Task: estimate the r2SCAN ΔSCF on r2SCAN+rVV10 geometries result for a surface O atom (bonded to Si, and to Si of the adsorbate; 0.3 Å below the adsorbate-free surface's top heavy atom) beside the adsorbed product of the step O-SiMe3* + O3 → O-SiMe2(OOOMe)* (earlier: SiMe3(NMe2) binds at O-H and loses NMe2 as HNMe2) on α-cristobalite SiO2 (101) with silanol number α_OH = 4.9 nm⁻² (single silanols) (coverage 0.61 per nm²) (remark: its lab check passed, but had no case like this; the product may have lower forms).
Answer: O 1s binding energy (referenced to the vacuum level of the adsorbate-free surface, calibrated to one measured line) 537.87 eV, O 1s binding energy shift relative to the substrate peak -0.10 eV, O 1s core-level shift excluding final-state screening, relative to the same line of the substrate 0.00 eV and screening component of the substrate-referenced oxygen 1s binding-energy shift -0.10 eV

Q: What does HSE06 ΔSCF on r2SCAN+rVV10 geometries give for a surface O atom (bonded to 2 Al, and to Si of the adsorbate; accepting an H bond from O; 0.1 Å above the adsorbate-free surface's top heavy atom) beside the adsorbed product of the step O-H* + SiH2(NHtBu)2 → O-SiH2(NHtBu)* + tBuNH2 on hydroxyl-terminated α-Al2O3(0001) at a bridging OH coverage of 15.3 nm⁻² (coverage 0.73 per nm²) (remark: its lab check passed, but had no case like this; the product may have lower forms)?
A: The O 1s binding energy (referenced to the vacuum level of the adsorbate-free surface, calibrated to one measured line) is 535.08 eV and the O 1s binding energy shift relative to the substrate peak is 0.92 eV.

Q: What does r2SCAN ΔSCF on r2SCAN+rVV10 geometries give for an O atom (bonded to C and Hf, and to Hf of the surface; accepting an H bond from O; one of 3 alike) of intact adsorbed Hf(OMe)4 on am-HfO2 with a surface OH concentration of 6.7 per nm² (coverage 0.84 per nm²) (remark: its lab check passed, but had no case like this; one small patch, and a learned potential made the glass)?
A: The O 1s binding energy (referenced to the vacuum level of the adsorbate-free surface, calibrated to one measured line) is 535.82 eV, the O 1s binding energy shift relative to the substrate peak is 1.47 eV, the O 1s core-level shift excluding final-state screening, relative to the same line of the substrate is 0.73 eV and the screening component of the substrate-referenced oxygen 1s binding-energy shift is 0.74 eV.